r2SCAN predicts that ZrFeIn5 in P4/mmm has an average Zr Bader charge of 1.19 e, an average Fe Bader charge of -0.09 e and an average In Bader charge of -0.22 e.

r2SCAN+rVV10 gives LiBa2AsO in #11 an electron effective mass for density of states calculations of 0.75 m0, an effective conduction band density of states (300 K) of 1.6e+19 cm⁻³, a splitting between the lowest and second-lowest conduction bands of 0.75 eV, a m_h of 0.66 m0, a hole density-of-states effective mass of 2.1 m0 and a N_v at 300 K of 7.4e+19 cm⁻³.

r2SCAN+rVV10 predicts that Tl2Sc2UTe6 in #12 has a number of 6s electrons per thallium atom in filled states of 1.9, a mean energy of the filled thallium 6s states measured from the valence band edge of -4.90 eV, a number of 6p electrons per thallium atom in filled states of 1.1, a number of 3d electrons per scandium atom in filled states of 1.7, a mean energy of the filled scandium 3d states measured from the valence band edge of -2.09 eV and a number of 6d electrons per uranium atom in filled states of 2.5.

r2SCAN+rVV10 predicts that PtF5 in P21/c has an average Pt Bader charge of 2.27 e and an average F Bader charge of -0.45 e.

r2SCAN+rVV10 gives BiPdTe in #198 an average Bi Bader charge of 0.55 e, an average Pd Bader charge of -0.34 e and an average Te Bader charge of -0.20 e.

r2SCAN gives TaV4Al3 in #47 a density of states at the Fermi level with spin-orbit coupling of 0.52 per eV per atom and an atomisation energy per atom including spin-orbit effects of 4.82 eV atom⁻¹.

r2SCAN predicts that K2CuFe(CN)6 in #12 has a number of 2p electrons per carbon atom in filled states of 2.5, a mean energy of the filled carbon 2p states measured from the valence band edge of -3.97 eV, a number of 2p electrons per nitrogen atom in filled states of 3.8 and a mean energy of the filled nitrogen 2p states measured from the valence band edge of -3.77 eV.

r2SCAN predicts that RbPaO3 in #221 has a r2SCAN band gap without spin-orbit coupling of 3.38 eV.

r2SCAN+rVV10 shifted to the HSE06 gap gives ZrH2I2Br2 in C2/m a theoretical absorption threshold measured from the band-gap energy of 0.12 eV, a lowest photon energy with direct absorption coefficient α_dir ≥ 10 μm⁻¹ of 2.23 eV, a direct absorption coefficient at 589 nm of 2.2 per μm and a maximum theoretical PV efficiency for a 0.5-micrometer-thick absorber (direct absorption only) of 20.1 %.

r2SCAN predicts that Ca2IrGa3 in R-3m has an average Ca Bader charge of 1.31 e, an average Ir Bader charge of -1.46 e and an average Ga Bader charge of -0.39 e.

r2SCAN+rVV10 shifted to the HSE06 gap gives B3N3H3Br3 in #62 a lowest photon energy with direct absorption coefficient α_dir ≥ 1 μm⁻¹ of 6.39 eV, a theoretical absorption threshold measured from the band-gap energy of 0.18 eV, a lowest photon energy with direct absorption coefficient α_dir ≥ 10 μm⁻¹ of 6.66 eV, a direct absorption coefficient at 589 nm of 0.00 per μm and a maximum theoretical PV efficiency for a 0.5-micrometer-thick absorber (direct absorption only) of 0.0 %.

r2SCAN gives Li2NbF6 in #162 an EFG V_zz (Li) of -0.042 ×10²¹ V/m², a Li quadrupolar asymmetry parameter η_Q of 0.73, an unsigned quadrupole coupling constant (QCC) of Li of 0.041 MHz, a position of the highest-frequency peak in the lithium NQR spectrum of 0.022 MHz, an EFG V_zz (Nb) of 14.2 ×10²¹ V/m² and a Nb quadrupolar asymmetry parameter η_Q of 0.09.

r2SCAN predicts that MgRhAu in #8 has an unscreened Drude ħω_p of 4.77 eV, a smallest principal Drude plasma energy ħω_p of 4.39 eV, a plasmonic quality factor −ε_1/ε_2 at 633 nm of 0.23, an absorptance averaged over the solar spectrum in the opaque limit of 37 %, a visible light transmission (VLT) through a 10 nm film of 27 % and a width of the energy range where the principal components of Re ε differ in sign of 0.00 eV.

r2SCAN+rVV10 predicts that KPuSn2Br8 in P2/m has a net magnetic moment μ of 0.42 μB/atom.

r2SCAN gives ScHfSb2 in #166 a real part of the dielectric function at 633 nm of 7.4 and an ε_2 at 633 nm of 13.

r2SCAN predicts that ScIr6Si4 in #187 has an EFG V_zz (Sc) of -2.54 ×10²¹ V/m², a Sc quadrupolar asymmetry parameter η_Q of 0.00, an unsigned quadrupole coupling constant (QCC) of Sc of 13.5 MHz and a position of the highest-frequency peak in the scandium NQR spectrum of 2.89 MHz.